First-principles data

RPBE run on interstitial C at the Σ3 (111)[1-10] symmetric tilt grain boundary in CsCl-type NiAl, one solute atom per 0.57 nm² (remark: not checked against measurements) finished: segregation energy of the most favorable segregation site, with respect to an interstitial site in bulk NiAl (negative for binding) = -1.14 eV
RPBE run on interstitial boron at the coincidence boundary between NiAl(110) and the Si-terminated (111) surface of 3C-SiC, area per solute 1.16 nm², supercell with 10:14 surface cells, rotation angle 10.9°, in-plane strains in SiC of 1.4% and -0.6% (remark: not checked against measurements; an idealized interface, with no sites tried inside the SiC) finished: segregation energy of the most favorable segregation site, with respect to an interstitial site in bulk NiAl (negative for binding) = -2.50 eV